First-principles data

## CuAu5 (space group Cmmm)
r2SCAN results
lowest zone-center optical phonon frequency (negative if imaginary): 58.15 1/cm

## CsNO₃ (space group Pmmn, orthorhombic), +2% isotropic strain within the (100) plane
r2SCAN results
lowest zone-center optical phonon frequency (negative if imaginary): 43.59 1/cm
direction-averaged optical dielectric constant: 2.366
n_avg (long-wavelength limit, mean over directions): 1.538
lab value: unstrained CsNO3 (hexagonal, P31): refractive index 1.55

## W₃Nb (space group Immm, orthorhombic)
SevenNet-0 (machine-learned potential) results
lowest zone-center optical phonon frequency (negative if imaginary): 79.25 1/cm

## CaSrRa₂Br₈ (space group C2/m, monoclinic), +3% uniaxial strain parallel to [010]
r2SCAN results
lowest zone-center optical phonon frequency (negative if imaginary): -49.54 1/cm
direction-averaged optical dielectric constant: 3.099
n_avg (long-wavelength limit, mean over directions): 1.760

## AgMgBa (space group P4/nmm, tetragonal)
r2SCAN results
lowest zone-center optical phonon frequency (negative if imaginary): 49.91 1/cm

## ZnRu₂V (space group P4/mmm, tetragonal), -1.5% uniaxial strain parallel to [110]
LDA results
remark: doubtful: the differences between the cells may be largely numerical noise or rounding
lowest zone-center optical phonon frequency (negative if imaginary): -61.13 1/cm

## WAs₂ (space group P6₃/mmc, hexagonal)
r2SCAN results
lowest zone-center optical phonon frequency (negative if imaginary): 51.96 1/cm

## Ir₂Hf (space group Cmmm, orthorhombic)
HSE06 results
lowest zone-center optical phonon frequency (negative if imaginary): 78.66 1/cm

## LaAlTe2 (space group Pm), -1.2% uniaxial strain along [001]
PET-OMat-S (machine-learned potential) results
lowest zone-center optical phonon frequency (negative if imaginary): 72.72 1/cm

## Al₂In₂P₃As (space group R3m, rhombohedral)
r2SCAN results
lowest zone-center optical phonon frequency (negative if imaginary): 42.29 1/cm

## ZrBiSe (space group Immm), on the lattice of ZrSbSe
PBEsol results
lowest zone-center optical phonon frequency (negative if imaginary): 49.50 1/cm

## SnCuF₆ (space group P1̄, triclinic), -4.5% [010] uniaxial strain, lateral dimensions fixed
CHGNet 0.3.0 (machine-learned potential) results
lowest zone-center optical phonon frequency (negative if imaginary): 78.38 1/cm